{"compound": "interstitial H in amorphous In-Ge oxide (In:Ge = 5:1)", "system": "155-atom sample no. 6", "method": "r²SCAN", "remark": "a learned potential made the glass; the activation energy is too high, to judge by measurements on In-Ga-Zn oxides", "E_m (long-range, from the deepest site), q = +1 [eV]": 1.14}
{"compound": "V_O in a-In₂O₃", "system": "180-atom model no. 6", "method": "r²SCAN", "remark": "a learned potential made the glass; not checked against measurements; corrected for the glass's own relaxation", "E_m (long-range, from the deepest site), q = +2 [eV]": 1.16}